First-principles data

At the r2SCAN+rVV10 level, Sr incorporated on the K sublattice (Sr_K) in KPd₂O₃ (space group R-3m, #166) (1/8 substitution) (remark: doubtful: it includes the strain energy of another functional's geometry) shows a ΔE_sub of -1.91 eV. At the PET-OMat-S+D3(BJ) (machine-learned potential) level, Cd4S2TeSe (space group I-42m) shows a formation energy of -0.55 eV per atom. According to DFT (PBEsol), TiCoSi (space group P-62m) (remark: doubtful: it includes the strain energy of another functional's geometry) has a formation energy of -0.86 eV per atom. At the DFT (PBEsol) level, the (010) surface of TlVO3 (space group Pbcm) (21.9 Å film) shows a mean distance to the closest neighbouring atom of 1.895 Å, a film thickness measured between the outermost atomic centers of 21.25 Å and a shortest interatomic distance of 1.607 Å. At the DFT (PBE) level, the (111) facet of cubic Pt₃Al (film thickness 4.5 Å) shows a work function φ of 5.21 eV. According to r2SCAN+D3(BJ), a two-dimensional (2D) nanosheet of InGa₃Se₄ (space group Cm, #8) (2-layer slab) (remark: doubtful) has a CBM depth below vacuum of 3.88 eV. According to DFT-LDA, a neutral Cu vacancy (site 1 of 2) in Cu2ZnPbS4 (space group I-4) (32-atom cell) has a density of electronic states g(E) within roughly 0.4 eV on either side of the Fermi level of 0.321 states/eV per atom. According to r2SCAN meta-GGA, CsK₃F₄ (space group Pm-3m, #221) has a computed band-gap energy of 5.76 eV. At the optB86b-vdW level, the (11-20) facet of CoCu (space group P-6m2, #187) (film thickness 3.7 Å) shows a computed band-gap energy of 0.00 eV. According to PBE+D3(BJ), a two-dimensional (2D) nanosheet of As₂Se₃ (space group R-3m, #166) (2-layer slab) has a CBM depth below vacuum of 4.63 eV. According to r2SCAN meta-GGA, Cd₃Se₂S (space group Cmc2₁, #36) has a computed direct band gap of 1.256 eV. According to PBE+D3, Bi₄Se₂S₃Te (space group Cm, #8) has an electron band mass of 0.18 m_0.